Formula, Space group, System, Theory, Result
hexagonal vanadium niobium carbide (VNbC₂), "P6̄m2, #187", -, PBE, density of states N(E) averaged over approximately EF ± 0.4 eV 0.742 states/eV per atom; spin polarization ratio near the Fermi energy 3.37 %; largest local magnetic moment (spin contribution) 0.574 μB
trigonal titanium vanadium ruthenium carbide (TiVRuC), "P3̄m1, #164", -, PBE, density of states N(E) averaged over approximately EF ± 0.4 eV 0.727 states/eV per atom
monoclinic Ta₃Ge₂Si₄, "C2, #5", "neutral Si vacancy defect (next to 5 Si and 5 Ta), 27-atom host supercell", PBE, density of states N(E) averaged over approximately EF ± 0.4 eV 0.315 states/eV per atom
monoclinic TaNbCN, "Pm, #6", "Bi incorporated on the Nb sublattice (site 3 of 3), 1 out of 6", PBE, density of states N(E) averaged over approximately EF ± 0.4 eV 0.343 states/eV per atom
fcc copper, -, "neutral interstitial C, 27-atom host supercell", LDA, density of states N(E) averaged over approximately EF ± 0.4 eV 0.317 states/eV per atom
orthorhombic titanium niobium vanadium silicide (Ti₂NbVSi₈), "Pmm2, #25", "Ge incorporated on the Si sublattice (site 1 of 8), 6.25% Ge doping", revTPSS, density of states N(E) averaged over approximately EF ± 0.4 eV 0.432 states/eV per atom
tetragonal tantalum carbide, "I4/mmm, #139", "B incorporated on the C sublattice, 1-in-16 doping, with -1.6% equibiaxial strain parallel to (001)", PBEsol, density of states N(E) averaged over approximately EF ± 0.4 eV 0.312 states/eV per atom
monoclinic tantalum tungsten molybdenum nitride (TaWMo₂N₄), "P2/m, #10", "neutral Ta vacancy defect, 32-atom host supercell", PBEsol, density of states N(E) averaged over approximately EF ± 0.4 eV 0.423 states/eV per atom